DFT results

rev-vdW-DF2 predicts that atomic H adsorbed on Ni-terminated δ-Ni2Si(100) (axes b < a < c) has a shortest interfacial H–Ni bond, adsorbate H to surface Ni of 1.64 angstrom. r2SCAN+rVV10 gives H₂ on an initially clean (010) face of NiSi, orthorhombic Pnma cell, shortest axis b (coverage 0.89 per nm², intact) (remark: the thin slab distorts; the surface is metastable, as it has a lower form) a closest bonding distance of adsorbate H to surface Ni of 1.69 angstrom and a largest H-H bond length change upon adsorption of 0.075 angstrom. rev-vdW-DF2 predicts that H* on Al/Ni-terminated NiAl(110) has a shortest interfacial H–Ni bond, adsorbate H to surface Ni of 1.69 angstrom and a shortest interfacial H–Al bond, adsorbate H to surface Al of 2.01 angstrom.